Simulation summary

At the DFT-r2SCAN level, Ag2Ir2O5 [Cmc2_1] shows a magnetic moment per atom of 0.1 μB per atom.

At the DFT-r2SCAN level, In2RuO5 [Pnma] shows a magnetic moment per atom of 0.0 μB per atom.

According to DFT-r2SCAN, Ni7Cu [Fm-3m] has a magnetic moment per atom of 0.6 μB per atom.

According to r2SCAN+rVV10, WMoN4 [Pmmn] has a magnetic moment per atom of 0.0 μB per atom.